DFT results

With r2SCAN+rVV10 with HSE06 band edges, we obtain for As_{Bi} in monoclinic BiSbTe3 (space group P2/m) (chemically ordered alloy, elemental reservoirs (Δμi = 0 for all species)) (remark: an unsure finite-size correction; not checked against measurements) a formation energy (EF = Eg/2) of 0.80 eV and a lowest-formation-energy charge state at midgap of 0.00 e.

With ωB97M-V//ωB97X-D3(BJ), we obtain for the reactant complex of the gas-phase silylation Ni(tmeda)Cl2 + SiH2Cl2 → Ni(SiHCl2)(tmeda)Cl + HCl (triplet; tmeda: tetramethylethylenediamine) (remark: not checked against measurements) a H(298 K) − ΣH(free reactants, 298 K) of -25.6 kJ/mol.

With HSE06 on r2SCAN geometries, we obtain for the recoil ejection of Br from the surface of m-HfO2(-111) + 0.8 HBr nm⁻² (added to the bare surface) (Br recoil perpendicular to and away from the surface, outermost site, 3 Br–Hf surface bonds, cell area 1.31 nm², 0 K) (remark: not checked against measurements) an unrelaxed removal energy of neutral Br (all atoms fixed) of 4.90 eV.

With r2SCAN+rVV10, we obtain for one CH4 molecule on a free-standing h-BN monolayer with a pore of four hexagons fused like pyrene (16 atoms removed), each of the 10 pore-edge atoms saturated by one H (the relaxed defect's two sides differ, and one is called the upper, in its physisorption well on the way in from above) a maximal single-atom displacement in the host sheet of 0.37 Å and a magnetic moment from the integrated net spin density of 0.00 Bohr magnetons.

Calculations on the aqueous cleavage of the Si-N bond of SiF2-NH in the ring SiF2NH(SiH2NH) (a cluster model of silicon nitride) by water (helped by H3PO4) (3 further explicit waters, etchant at 1 mol/L, associative path) with ωB97M-V/SMD//B3LYP-D4 (remark: this method missed its lab check) yield a relative Gibbs energy of the pre-reactive complex (25 °C, separated reactants as zero) of 24.1 kJ/mol, a G_rel of the 1st TS (forming Si–O bond, 25 °C, zero at separated reactants) of 29.0 kJ/mol, a free energy of intermediate 1 (adduct) at 25 °C with respect to the separated reactants of 20.7 kJ/mol, a ΔG‡ of TS2 (3 H transfers) measured from the separated reactants at 25 °C of 36.6 kJ/mol, a Gibbs free energy of the second intermediate (adduct) relative to the separated reactants at 25 °C of -63.8 kJ/mol and a ΔG(TS3, Si–O formation) vs. separated reactants at 25 °C of -29.4 kJ/mol.

With r2SCAN+rVV10//rev-vdW-DF2, we obtain for bond cleavage in HCHO* to yield CH2* and O* on Ir(111) with an acetylacetonate adlayer of 3.1 ligands nm⁻² (1.61 nm² cell, acac: acetylacetonate) (remark: the same calculation in rev-vdW-DF2 missed its lab check on clean surfaces' barriers; the layer has a lower arrangement that the search missed; the barrier may be too high, as the path starts above the reactants' lowest state; the search may have missed a lower arrangement of the layer; the clean surface's cell may differ in width) a change in apparent activation energy relative to the clean surface, both measured from the gas phase of 0.71 eV.

With HSE06 hybrid DFT, we obtain for the N_{O}–Mg_{Si} complex in alpha-quartz silicon dioxide (space group P3_221) (most stable geometry for each charge state) (remark: depends on the cell's size; not checked against measurements) a relaxation volume at charge +1, Fermi level at the top of the valence band of -17.9 Å3 and a relaxation volume ΔV_rel of the +1 charge state, Fermi energy at the conduction band edge of -1.1 Å3.

Calculations on a free-standing 1.17 nm thick (001) film of tetragonal tantalum arsenide (space group I4_1md) (8 atomic planes, different top and bottom terminations (top: Ta), ordered array of 8.4 F adatoms per nm² on the upper surface) with PBEsol on rescaled r2SCAN geometries yield a Fermi-level DOS normalized per conductor atom of 0.434 states/(eV atom).

Calculations on CH2C(CH)CH2* dissociation into CH2CCH* and CH2* on the Hf/N-terminated HfN(100) surface with harmonic transition-state theory on optB88-vdW//rev-vdW-DF2 (remark: the same calculation in rev-vdW-DF2 missed its lab check on barriers) yield a base-10 logarithm of the forward reaction rate constant in s⁻¹ at 200 °C of -3.7, a base-10 logarithm of the forward reaction rate constant in s⁻¹ at 300 °C of -0.7, a base-10 logarithm of the forward reaction rate constant in s⁻¹ at 400 °C of 1.4 and a log10 of the site-normalized backward rate constant in s⁻¹ at unit coverages, 300 °C of 3.9.

Calculations on the Y_{Zr}–Al_{Zr} complex in monoclinic zirconium dioxide (space group P2_1/c) (charge -1, spin 1/2, about C1 symmetry, nucleus: Zr with 7 O at 2.05 to 2.28 Å, 6.76 Å from the atom with the most spin) with HSE06 hybrid DFT (remark: this charge is never the stable one) yield a quadrupolar coupling constant of ⁹¹Zr of -24.0 MHz, a η_EFG of 0.11 and a Voronoi atomic spin population ρ of 0.000 electrons.

Calculations on the reaction WCl5 → WCl4* + Cl* (dissociative adsorption) on adsorbate-free Co(0001) (0.84 nm² supercell) with r2SCAN+rVV10 (remark: its electronic state is in doubt) yield a ZPE contribution to the surface reaction barrier Ea, referenced to the adsorbed reactant of -0.01 eV, a ΔZPE_ads before reaction of 0.01 eV and a ZPE(product) − ZPE(separated reactants) of 0.01 eV.

Calculations on a free-standing 1.46 nm diameter [110] nanowire of cubic platinum dialuminide (space group Fm-3m) (41 atoms/cell, cell formula Al27Pt14) with PBEsol on rescaled r2SCAN geometries yield an electronic density of states at the Fermi energy, N(EF) of 0.283 states/(eV atom).

With r2SCAN meta-GGA, we obtain for the Sn_{Ga}–Cd_{Ga} complex in gallium(III) nitride (in the q = 0 charge state) a Bader partial charge q on one gallium atom lying 4.0 Å from the defect center of 1.62 e, a 2-atom average of the Ga net atomic charge (Bader) at 4.2 Å from the defect center of 1.62 e, a 2-atom average of the Ga net atomic charge (Bader) at 4.6 Å from the defect center of 1.62 e and a Bader partial charge q on one nitrogen atom lying 4.6 Å from the defect center of -1.62 e.

Calculations on an F atom (in F3W; bonded to W) of the adsorbed product of the step WF4* → WF3* + F* (earlier: WF6 dissociates at its bond to F, then the fragment gives F to the face) on bare W(110) (coverage 0.88 per nm²) with r2SCAN ΔSCF on r2SCAN+rVV10 geometries (remark: its lab check passed, but had no case like this; the product may have lower forms) yield a BE(F 1s) relative to the Fermi edge with single-line experimental calibration of 683.37 eV.

Calculations on the wet-etch step in which aqueous HF2⁻ breaks the In-O bond of In(OH)2(H2O)-OZn(OH)(H2O)2 (cluster model of an IGZO- or ITO-type oxide of In, Ga, Zn or Sn) (extra explicit waters: 3, etchant: 1 M, path: new group binds to the metal first) with ωB97M-V/SMD//B3LYP-D4 (remark: this method missed its lab check; includes the metal's uptake of water; the metal may hold too few waters; forms with a further bridge, which can be much lower, were left out) yield a G(product complex) − G(separated reactants) at 25 °C of -30.5 kJ/mol.

Calculations on F-adsorbed GaAs(110) (θ = 13.3 F/nm², initially adsorbate-free surface) (1.35 nm² supercell) with RPBE//r2SCAN+rVV10 (remark: a rebuilt layer, which a real surface needn't reach; r2SCAN+rVV10 missed its lab check on level shifts) yield a vacuum potential energy step change from the unmodified surface, relative to the deep-slab potential of 1.70 eV.